{"formula": "InCoTi2(100) slab", "sg": "C2/m, monoclinic", "case": "18.5 Å thin film", "xc": "PBEsol", "work function [eV]": 3.02}
{"formula": "Ga6AlAs6Sb", "sg": "R3m", "case": "neutral Ga-on-As antisite (site 1 of 6), 42-atom cell, from the pure elements", "xc": "OFR2", "remark": "doubtful: it includes the strain energy of another functional's geometry", "formation energy [eV]": 1.73}
{"formula": "TaTiMg", "sg": "P4/nmm, tetragonal", "xc": "LDA", "formation energy [eV/atom]": 0.06}
{"formula": "LuLi2Ag3", "sg": "P-3m1", "xc": "r²SCAN+D3(BJ)+SOC", "remark": "doubtful: it includes the strain energy of another functional's geometry", "formation energy [eV/atom]": -0.16}
{"formula": "Ni2Zr3Sc2", "sg": "C2/m, monoclinic", "xc": "HSE06", "theoretical band gap [eV]": 0.00}
{"formula": "Pd2Ru2SbAs", "sg": "P-4m2, tetragonal", "xc": "optB88-vdW", "theoretical band gap [eV]": 0.00}
{"formula": "YB4", "sg": "P4/mbm, tetragonal", "case": "phosphorus-for-boron substitution (PB) (site 1 of 3), site fraction 1/32", "xc": "LDA", "remark": "doubtful: it includes the strain energy of another functional's geometry", "substitution energy [eV]": 3.46}
{"formula": "ringwoodite (Mg2SiO4)", "case": "copper-for-silicon substitution (CuSi), site fraction 1/8", "xc": "r²SCAN+D4", "substitution energy [eV]": 10.05}
{"formula": "HfTiVSe6", "sg": "Cm", "case": "sheet, 2 layers", "xc": "rVV10", "work function [eV]": 5.60}
{"formula": "Pb4S3Se(010) slab", "sg": "P21/m, monoclinic", "case": "4.2 Å thin film", "xc": "HSE06", "electron affinity [eV]": 2.87}
{"formula": "SnPbS2(010) slab", "sg": "Pmmn, orthorhombic", "case": "11.7 Å thin film", "xc": "HSE06", "ionization potential [eV]": 4.50}
{"formula": "Sb6S4Te5", "sg": "C2/m", "xc": "r²SCAN+D3(BJ)", "formation energy [eV/atom]": -0.17}